With WC, we obtain for Rb₂NaInI₂Cl₂ (P2/m) (remark: doubtful: it includes the strain energy of another functional's geometry) a mixing energy relative to Rb₂NaInI₄ and Rb₂NaInCl₄ in the P2/m structure of 41.51 meV/atom.